Simulation summary

crystal, space group, method, result, experimental value
SnS2, Fd-3m, HSE06, calculated minimum direct band gap 2.20 eV; calculated band-gap energy (incl. SOC) 2.07 eV, "SnS2 (CdI2 type, P-3m1): smallest direct gap 2.88 eV (single crystal, forbidden direct transitions, optical absorption); SnS2 (berndtite, P-3m1): band gap 2.1 eV"
post-perovskite CaPtO3, -, HSE06, calculated minimum direct band gap 3.21 eV, -
Cu15VMo8O32, P1, HSE06, calculated minimum direct band gap 2.14 eV, -
tetragonal CsBrF, I4/mmm, HSE06+D3, calculated minimum direct band gap 4.12 eV; calculated band-gap energy (incl. SOC) 3.93 eV; crystallographic density D_x 4.32 g/cm3; energy above the convex hull of competing phases -7 meV per atom, -
monoclinic Cu2In2Te3S, C2, HSE06+D3, calculated minimum direct band gap 1.16 eV; calculated band-gap energy (incl. SOC) 0.99 eV; crystallographic density D_x 6.01 g/cm3; energy above the convex hull of competing phases 18 meV per atom, -
orthorhombic NaCu2NbS4, Ama2, HSE06, calculated minimum direct band gap 2.72 eV, -
rhombohedral NaInSe2, R-3m, HSE06, calculated minimum direct band gap 2.12 eV; calculated band-gap energy (incl. SOC) 1.77 eV, -
tetragonal MgGa2Te4, I-4, HSE06, calculated minimum direct band gap 2.37 eV; calculated band-gap energy (incl. SOC) 1.97 eV; crystallographic density D_x 4.89 g/cm3; energy above the convex hull of competing phases -10 meV per atom, -